Relaxed structures from a DFT study of these cases:
- a 2-atom Mg cluster on TiN(111), with a full layer of O in the places of the next N
- a single Mg adatom on TiN(111), with a full layer of O in the places of the next N
- a 3-atom Mg cluster on TiN(111), with a full layer of O in the places of the next N
- a 4-atom Mg cluster on TiN(111), with a full layer of O in the places of the next N

They can include metastable forms and reference structures, such as a clean host or a free molecule. Learned potentials proposed many of the starting structures, and made any amorphous part.

A slab (Mg4N36O24Ti48, net moment 0.8 μB), relaxed in PBEsol with the first 48 atoms held:
112
Lattice="10.3475 0 0 -5.1737 8.9612 0 0 0 27.7" pbc="T T F"
O 1.725 0 2
O 6.898 0 2
O -0.862 1.494 2
O 4.311 1.494 2
O 1.725 2.987 2
O 6.898 2.987 2
O -0.862 4.481 2
O 4.311 4.481 2
O -3.449 5.974 2
O 1.725 5.974 2
O -0.862 7.468 2
O 4.311 7.468 2
Ti 3.449 0 2.95
Ti 8.623 0 2.95
Ti 0.862 1.494 2.95
Ti 6.036 1.494 2.95
Ti -1.725 2.987 2.95
Ti 3.449 2.987 2.95
Ti 0.862 4.481 2.95
Ti 6.036 4.481 2.95
Ti -1.725 5.974 2.95
Ti 3.449 5.974 2.95
Ti -4.312 7.468 2.95
Ti 0.862 7.468 2.95
N 0 0 4.17
N 5.174 0 4.17
N 2.587 1.494 4.17
N 7.761 1.494 4.17
N 0 2.987 4.17
N 5.174 2.987 4.17
N -2.587 4.481 4.17
N 2.587 4.481 4.17
N 0 5.974 4.17
N 5.174 5.974 4.17
N -2.587 7.468 4.17
N 2.587 7.468 4.17
Ti 1.725 0 5.389
Ti 6.898 0 5.389
Ti -0.862 1.494 5.389
Ti 4.311 1.494 5.389
Ti 1.725 2.987 5.389
Ti 6.898 2.987 5.389
Ti -0.862 4.481 5.389
Ti 4.311 4.481 5.389
Ti -3.449 5.974 5.389
Ti 1.725 5.974 5.389
Ti -0.862 7.468 5.389
Ti 4.311 7.468 5.389
N 3.446 0.003 6.605
N 0.863 1.49 6.606
N 6.036 1.492 6.604
N 3.453 2.986 6.6
N 8.62 2.98 6.599
N 0.866 4.479 6.601
N 6.042 4.481 6.603
N -1.727 5.982 6.602
N 3.453 5.978 6.603
N -4.313 7.47 6.605
N 0.857 7.47 6.603
N 3.447 8.955 6.604
Ti 5.167 0.002 7.84
Ti 10.337 0 7.84
Ti 2.588 1.506 7.831
Ti 7.764 1.483 7.826
Ti -0.008 2.988 7.813
Ti 5.176 2.992 7.825
Ti -2.57 4.48 7.814
Ti 2.599 4.479 7.817
Ti -0.003 5.966 7.815
Ti 5.183 5.968 7.828
Ti -2.591 7.476 7.833
Ti 2.575 7.463 7.83
N 4.297 1.49 9.036
N 9.474 1.465 9.028
N 1.743 2.978 9.023
N 6.907 2.988 9.024
N -0.875 4.489 9.013
N 4.325 4.483 9.018
N -3.447 5.992 9.037
N 1.728 5.985 9.017
N -0.883 7.479 9.041
N 1.733 8.95 9.037
N 4.31 7.475 9.055
N -3.451 8.957 9.053
Ti -1.701 2.955 10.133
Ti 0.861 4.48 10.078
Ti 6.011 1.449 10.174
Ti 0.837 1.46 10.183
Ti 3.522 2.991 10.197
Ti 6.021 4.515 10.184
Ti -1.744 6.013 10.19
Ti 3.496 5.972 10.179
Ti 0.831 7.507 10.193
Ti 3.435 0.02 10.288
Ti -4.32 7.481 10.311
Ti 3.422 8.956 10.287
O 5.168 0.001 11.24
O 10.337 0.007 11.241
O 5.179 5.968 11.235
O -2.591 7.465 11.241
O 7.719 1.553 11.328
O 5.262 2.991 11.344
O 2.538 1.595 11.359
O 0.035 3.041 11.375
O -2.521 4.403 11.427
O 2.54 4.477 11.373
O 0.028 5.912 11.397
O 2.526 7.371 11.356
Mg 6.874 2.925 12.534
Mg 1.73 2.986 12.563
Mg -0.838 4.482 12.64
Mg 1.752 5.969 12.568

A slab (Mg4N36O24Ti48), relaxed in RPBE with the first 48 atoms held:
112
Lattice="10.3475 0 0 -5.1737 8.9612 0 0 0 27.7" pbc="T T F"
O 1.725 0 2
O 6.898 0 2
O -0.862 1.494 2
O 4.311 1.494 2
O 1.725 2.987 2
O 6.898 2.987 2
O -0.862 4.481 2
O 4.311 4.481 2
O -3.449 5.974 2
O 1.725 5.974 2
O -0.862 7.468 2
O 4.311 7.468 2
Ti 3.449 0 2.95
Ti 8.623 0 2.95
Ti 0.862 1.494 2.95
Ti 6.036 1.494 2.95
Ti -1.725 2.987 2.95
Ti 3.449 2.987 2.95
Ti 0.862 4.481 2.95
Ti 6.036 4.481 2.95
Ti -1.725 5.974 2.95
Ti 3.449 5.974 2.95
Ti -4.312 7.468 2.95
Ti 0.862 7.468 2.95
N 0 0 4.17
N 5.174 0 4.17
N 2.587 1.494 4.17
N 7.761 1.494 4.17
N 0 2.987 4.17
N 5.174 2.987 4.17
N -2.587 4.481 4.17
N 2.587 4.481 4.17
N 0 5.974 4.17
N 5.174 5.974 4.17
N -2.587 7.468 4.17
N 2.587 7.468 4.17
Ti 1.725 0 5.389
Ti 6.898 0 5.389
Ti -0.862 1.494 5.389
Ti 4.311 1.494 5.389
Ti 1.725 2.987 5.389
Ti 6.898 2.987 5.389
Ti -0.862 4.481 5.389
Ti 4.311 4.481 5.389
Ti -3.449 5.974 5.389
Ti 1.725 5.974 5.389
Ti -0.862 7.468 5.389
Ti 4.311 7.468 5.389
N 8.627 0 6.638
N 6.034 1.497 6.638
N -1.723 2.99 6.644
N 3.451 2.987 6.65
N 0.869 4.476 6.644
N -1.732 5.978 6.644
N 3.45 5.969 6.645
N -4.313 7.469 6.65
N 0.859 7.462 6.64
N -1.73 8.959 6.645
N 0.867 1.495 6.652
N 6.035 4.485 6.652
Ti 5.175 0.01 7.872
Ti 10.342 0.005 7.89
Ti 2.598 1.489 7.912
Ti 7.758 1.489 7.875
Ti -0.004 2.997 7.893
Ti 5.181 2.985 7.89
Ti -2.577 4.482 7.893
Ti 2.591 4.475 7.919
Ti -0.015 5.949 7.882
Ti 5.164 5.982 7.912
Ti -2.594 7.468 7.919
Ti 2.595 7.474 7.872
N 6.905 0.011 9.089
N 9.487 1.486 9.12
N 6.891 2.985 9.12
N -0.849 4.504 9.145
N 1.736 5.943 9.121
N -0.895 7.462 9.121
N 4.312 1.49 9.157
N 1.739 2.998 9.158
N 4.3 4.477 9.156
N -3.447 5.992 9.158
N 4.308 7.467 9.157
N -3.446 8.949 9.156
Ti -1.71 3.012 10.24
Ti 0.856 7.457 10.165
Ti 0.911 1.495 10.312
Ti 6.017 1.456 10.311
Ti 6.013 4.524 10.312
Ti 3.426 8.926 10.311
Ti 3.464 2.998 10.429
Ti 0.856 4.465 10.413
Ti -1.735 5.961 10.414
Ti 3.445 5.976 10.42
Ti -4.31 7.487 10.429
Ti -1.721 8.958 10.42
O 2.599 1.487 11.398
O 2.584 4.489 11.416
O 5.162 5.981 11.398
O -2.579 7.47 11.416
O 10.287 0.09 11.515
O 7.792 1.548 11.526
O -0.034 2.928 11.491
O 5.282 2.98 11.514
O 7.726 4.421 11.492
O 0.04 6.043 11.487
O 2.494 7.47 11.451
O 0.048 8.882 11.451
Mg -0.829 1.537 12.755
Mg 6.919 3.037 12.755
Mg 0.839 7.425 12.848
Mg 7.126 0.383 14.716

A slab (Mg4N36O24Ti48), relaxed in PBEsol with the first 48 atoms held:
112
Lattice="10.3475 0 0 -5.1737 8.9612 0 0 0 27.7" pbc="T T F"
O 1.725 0 2
O 6.898 0 2
O -0.862 1.494 2
O 4.311 1.494 2
O 1.725 2.987 2
O 6.898 2.987 2
O -0.862 4.481 2
O 4.311 4.481 2
O -3.449 5.974 2
O 1.725 5.974 2
O -0.862 7.468 2
O 4.311 7.468 2
Ti 3.449 0 2.95
Ti 8.623 0 2.95
Ti 0.862 1.494 2.95
Ti 6.036 1.494 2.95
Ti -1.725 2.987 2.95
Ti 3.449 2.987 2.95
Ti 0.862 4.481 2.95
Ti 6.036 4.481 2.95
Ti -1.725 5.974 2.95
Ti 3.449 5.974 2.95
Ti -4.312 7.468 2.95
Ti 0.862 7.468 2.95
N 0 0 4.17
N 5.174 0 4.17
N 2.587 1.494 4.17
N 7.761 1.494 4.17
N 0 2.987 4.17
N 5.174 2.987 4.17
N -2.587 4.481 4.17
N 2.587 4.481 4.17
N 0 5.974 4.17
N 5.174 5.974 4.17
N -2.587 7.468 4.17
N 2.587 7.468 4.17
Ti 1.725 0 5.389
Ti 6.898 0 5.389
Ti -0.862 1.494 5.389
Ti 4.311 1.494 5.389
Ti 1.725 2.987 5.389
Ti 6.898 2.987 5.389
Ti -0.862 4.481 5.389
Ti 4.311 4.481 5.389
Ti -3.449 5.974 5.389
Ti 1.725 5.974 5.389
Ti -0.862 7.468 5.389
Ti 4.311 7.468 5.389
N 8.627 0.001 6.593
N 0.867 1.495 6.607
N 6.034 1.498 6.593
N -1.723 2.989 6.599
N 3.451 2.987 6.605
N 0.87 4.476 6.599
N 6.035 4.485 6.607
N -1.732 5.978 6.599
N 3.45 5.968 6.6
N -4.313 7.469 6.605
N 0.858 7.461 6.595
N -1.73 8.959 6.6
Ti 5.172 0.012 7.798
Ti 10.34 0.004 7.819
Ti 2.6 1.49 7.837
Ti 7.758 1.488 7.801
Ti -0.003 2.998 7.818
Ti 5.18 2.983 7.819
Ti -2.576 4.484 7.818
Ti 2.591 4.473 7.842
Ti -0.016 5.947 7.808
Ti 5.164 5.984 7.837
Ti -2.595 7.467 7.842
Ti 2.598 7.473 7.797
N 6.906 0.013 8.981
N 9.487 1.484 9.014
N 6.89 2.984 9.014
N -0.848 4.506 9.038
N 4.299 4.477 9.048
N 1.737 5.941 9.011
N -0.897 7.462 9.011
N -3.446 8.948 9.048
N 4.31 1.49 9.051
N 1.74 2.997 9.05
N -3.449 5.993 9.05
N 4.309 7.465 9.051
Ti 0.858 7.46 10.024
Ti -1.708 3.016 10.101
Ti 0.915 1.494 10.179
Ti 6.015 1.451 10.177
Ti 6.01 4.527 10.179
Ti 3.423 8.921 10.177
Ti 3.463 2.996 10.29
Ti 0.857 4.465 10.274
Ti -1.736 5.962 10.274
Ti 3.443 5.975 10.281
Ti -4.311 7.484 10.29
Ti -1.721 8.956 10.281
O 2.598 1.486 11.231
O 2.582 4.489 11.246
O 5.162 5.98 11.231
O -2.577 7.468 11.246
O 10.282 0.096 11.343
O -0.038 2.923 11.321
O 5.289 2.979 11.343
O 7.724 4.415 11.321
O 0.043 6.049 11.314
O 2.484 7.47 11.283
O 0.053 8.873 11.283
O 7.793 1.55 11.351
Mg -0.837 1.54 12.539
Mg 6.925 3.033 12.539
Mg 0.828 7.408 12.645
Mg 7.139 0.418 14.361
